Calculated properties

When Rh deposition on a Rh(100) substrate by thermal ALD with sequential CpRh(η2-C2H4)2 and O$_{3}$ exposures (doses: 10 Pa for 2 s then 100 Pa for 10 s, with 5 s purges) is calculated with a mean-field microkinetic model on RPBE//rev-vdW-DF2 (worse than guessing on published processes) (remark: this model missed its lab check; the precursor already loosens a ligand as it lands; the model has no sink for the precursor's carbon, so any that stays limits growth; saturation is unsure, as dense layers rebuild the surface; self-limited growth), the net Rh growth per cycle (200 °C) is 2.2 atoms/nm² and the net Rh growth per cycle (300 °C) is 1.6 atoms/nm².